DFT results

Within PET-MAD-S 1.6 (machine-learned potential), GaGeNb6 [Pm-3, cubic] is found to have a V/N of 17.3 Å³/atom.
Within r2SCAN+SOC, Mo2RuV3 [P4/mmm, tetragonal] is found to have a V/N of 14.0 Å³/atom.
ordered BaCd0.5Zn0.5OS [P3m1, trigonal] was studied in r2SCAN+rVV10, where its V/N equals 22.4 Å³/atom.
Te2O2SeS [Pm] was studied in r2SCAN+D3(BJ), where its V/N equals 19.6 Å³/atom.
B4MoV3 [Pm, monoclinic] was studied in DFT-r2SCAN, where its V/N equals 9.3 Å³/atom.
Within SevenNet-0 (machine-learned potential), LuAu3 [Pmmn] is found to have a V/N of 19.5 Å³/atom.
Cu4In [Imma, orthorhombic] was studied in PET-OMat-S (machine-learned potential), where its V/N equals 13.8 Å³/atom.
Ag2Al3Cu7 [Imm2, orthorhombic] was studied in PET-MAD-S 1.6 (machine-learned potential), where its V/N equals 13.1 Å³/atom.
Within DFT-PBEsol, CoMo2W2 [P1, triclinic] is found to have a V/N of 14.7 Å³/atom.
ordered PdPtSi0.75Ge0.25 [I4mm, tetragonal] was studied in DFT-PBEsol, where its V/N equals 15.0 Å³/atom.
Within SevenNet-0 (machine-learned potential), Pb2Sn2Ta11Ti [C2, monoclinic] is found to have a V/N of 19.1 Å³/atom.
Within PET-OMAD-S (machine-learned potential), AgAuCu2Pt3 [P1, triclinic] is found to have a V/N of 14.5 Å³/atom.
Within DFT-r2SCAN, CaRuIrSi2 [I-4m2] is found to have a V/N of 16.8 Å³/atom.
Within DFT-HSE06, Hg2NI [P63/mmc] is found to have a V/N of 28.5 Å³/atom.
Within DFT-r2SCAN, Cu2Fe4Sc5Zr [I4/mmm, tetragonal] is found to have a V/N of 15.8 Å³/atom.
La2Ni2O5 [C2/c, monoclinic] was studied in DFT-r2SCAN, where its V/N equals 12.6 Å³/atom.